Computed values

Task: estimate the r2SCAN+rVV10 result for a B atom (bonded to 3 Cl, and to O of the surface) of intact adsorbed BCl3 on amorphous Al2O3 with 7.2 OH per nm² (coverage 0.90 per nm²) (remark: one small patch, and a learned potential made the glass; the surface is metastable, as it has a lower form; a bond of the surface opens).
Answer: shortest bond length B-Cl 1.83 Å, longest bond length B-Cl 1.89 Å, bond length B-O (to the surface) 1.49 Å and height above the adsorbate-free surface's top heavy atom 0.6 Å